Crystal, Space group, Case, Theory, Remark, Mean electron effective mass [m_e]
BaYLiSe3, Cmcm, -, r2SCAN, -, 0.48
C6F8O4, P-1, -3% uniaxial strain along [100], PBEsol+D3(BJ), doubtful, 5.00
H3PO4, #8, under 1 GPa, HSE06+D3, -, 0.50
Mg6SnO8, #225, "+1.5% equibiaxial strain in (001), other strain components zero", PBEsol, -, 0.33
C10H6Te2, P-1, -, r²SCAN+D3(BJ), doubtful: the cell isn't fully relaxed, 1.71
Cu2SiSe3, #9, -, PBEsol, -, 0.06
In3Al2B3P8, #16, (010) plane strained biaxially by +1%, LDA, -, 0.56
wurtz-kesterite Ag2ZnSiS4, -, "+1.5% [001] uniaxial strain, lateral dimensions fixed", PBEsol, -, 0.19
Sr4Sb2Se, I4/mmm, -, PBEsol, -, 0.10
GaAl2P3, P3m1, -, WC, -, 0.33
Mn3WO6, #148, "-1.5% [11-20] uniaxial strain, lateral dimensions fixed", rSCAN, not the ground state; doubtful, 1.78
TiSi2O6, #5, uniaxial strain ∥ [010]: +1.2%, r2SCAN, doubtful, 5.91